crystal; space group; theory; remark; result
ZnHg2CdSTe3; Amm2; HISS; -; "reciprocal of the direction-averaged inverse hole effective mass 0.163 m_0; enthalpy of mixing ΔH_mix from the Amm2 end members Cd3ZnSTe3 and Hg3ZnSTe3 10.17 meV per atom"
BiAuTe2; R-3m; BLYP; doubtful; reciprocal of the direction-averaged inverse hole effective mass 0.716 m_0
TiSc2SrO6; P-3m1; DFT (PBEsol); doubtful; reciprocal of the direction-averaged inverse hole effective mass 1.454 m_0
Ir4Bi4TeSe3; R3; mBEEF; -; reciprocal of the direction-averaged inverse hole effective mass 0.296 m_0
LaCaS2F; P4/nmm; r2SCAN+SOC; doubtful; reciprocal of the direction-averaged inverse hole effective mass 1.398 m_0
BaGe2O3; Imma; HLE16; -; reciprocal of the direction-averaged inverse hole effective mass 0.789 m_0
AlPdTiLi; F-43m; BEEF-vdW; -; "reciprocal of the direction-averaged inverse hole effective mass 1.160 m_0; Hill shear modulus 66.95 GPa; polycrystalline Young's modulus (Hill) 167.6 GPa; stiffness matrix element C11 158.9 GPa; stiffness matrix element C12 89.06 GPa"
HgCd2ZnS4; P-42m; GLLB-SC; -; reciprocal of the direction-averaged inverse hole effective mass 0.375 m_0
GaMgLiO3; Imm2; MVS; doubtful; reciprocal of the direction-averaged inverse hole effective mass 1.558 m_0
KScSeTe; R3m; DFT (r2SCAN); -; reciprocal of the direction-averaged inverse hole effective mass 0.358 m_0
PN2Cl5; P1; rVV10; doubtful; reciprocal of the direction-averaged inverse hole effective mass 4.331 m_0
Mg2Ge2P3N; C2; DFT (r2SCAN); doubtful; reciprocal of the direction-averaged inverse hole effective mass 0.939 m_0
ZnSnSe2; R3m; DFT (LDA); -; reciprocal of the direction-averaged inverse hole effective mass 0.319 m_0
AuYOSe; Cmme; DFT (PBEsol); doubtful; reciprocal of the direction-averaged inverse hole effective mass 0.265 m_0
WAl6O12; R-3; r2SCAN+D3(BJ)-ATM; -; reciprocal of the direction-averaged inverse hole effective mass 1.017 m_0
BaLa2ZnSe5; I4/mcm; DFT (PBEsol); -; "reciprocal of the direction-averaged inverse hole effective mass 0.541 m_0; Hill shear modulus 27.71 GPa; polycrystalline Young's modulus (Hill) 70.99 GPa; stiffness matrix element C11 85.73 GPa; stiffness matrix element C12 38.90 GPa"
Al4InP3As2; Imm2; DFT (LDA); -; "reciprocal of the direction-averaged inverse hole effective mass 0.287 m_0; Hill shear modulus 43.24 GPa; polycrystalline Young's modulus (Hill) 109.8 GPa; Poisson's ratio (Voigt–Reuss–Hill average) 0.269; empirically estimated Vickers hardness 6.529 GPa"
Zr2HfS5Se; P3m1; rVV10; -; "reciprocal of the direction-averaged inverse hole effective mass 0.317 m_0; Hill shear modulus 24.24 GPa; polycrystalline Young's modulus (Hill) 60.12 GPa; stiffness matrix element C11 129.3 GPa; stiffness matrix element C12 27.11 GPa"
Rb2PbSe2O8; R-3m; EV93; -; reciprocal of the direction-averaged inverse hole effective mass 2.989 m_0
Al4Ba3O9; R-3m; mTASK; doubtful; reciprocal of the direction-averaged inverse hole effective mass 1.150 m_0
NbVO5; P4/nmm; vdW-DF2; -; reciprocal of the direction-averaged inverse hole effective mass 2.538 m_0
CaAg2SiSe4; I222; r2SCAN+D3(BJ); -; reciprocal of the direction-averaged inverse hole effective mass 0.319 m_0
TiCu4Te2S2; Fmm2; AM05; doubtful; reciprocal of the direction-averaged inverse hole effective mass 1.019 m_0
InCuMgS3; Cm; optPBE-vdW; doubtful; reciprocal of the direction-averaged inverse hole effective mass 0.443 m_0
Na5RbH6; P-62m; DFT (PBEsol); doubtful; reciprocal of the direction-averaged inverse hole effective mass 1.485 m_0
PtTiBa2O6; Fm-3m; DFT (r2SCAN); doubtful; reciprocal of the direction-averaged inverse hole effective mass 2.040 m_0
W2YCsO8; P-3m1; hybrid DFT (HSE06); doubtful; reciprocal of the direction-averaged inverse hole effective mass 3.364 m_0
HfZnAg2Te4; I-42m; DFT (PBEsol); -; "reciprocal of the direction-averaged inverse hole effective mass 0.938 m_0; Hill shear modulus 8.89 GPa; polycrystalline Young's modulus (Hill) 25.14 GPa; stiffness matrix element C11 58.87 GPa; stiffness matrix element C12 48.28 GPa"
CdMg3Te2S2; Cmm2; vdW-DF3-opt2; -; "reciprocal of the direction-averaged inverse hole effective mass 0.474 m_0; highest Γ-point phonon frequency of the simulation cell 309.8 1/cm; enthalpy of mixing ΔH_mix from the P-43m end members Mg3CdTe4 and Mg3CdS4 44.33 meV per atom"
AlB3Sb2As2; Cm; AK13; -; reciprocal of the direction-averaged inverse hole effective mass 0.224 m_0
Ta2HgO6; Imm2; r2SCAN+rVV10; -; reciprocal of the direction-averaged inverse hole effective mass 2.364 m_0
AuAs3O8; C2/m; DFT (r2SCAN); doubtful; reciprocal of the direction-averaged inverse hole effective mass 4.135 m_0